Crystal & System & Theory & Bond length of the newly formed Sn–F bond in the product state [Å] \\
\hline
dimer-reconstructed Si(100)-(2×1) surface with each dimer atom capped by one F & etch step F(g) → F (on the site's own Sn), with the surface's Si-Si parted, and Si-F formed, and Sn-F parted (the first reaction of F• near the Sn-Si back bond of (*Si)SnF3; once the site has reacted with 2 F2; Sn in place of the reacting Si atom), 1.18 nm² slab cell & r2SCAN+rVV10 & 1.89 \\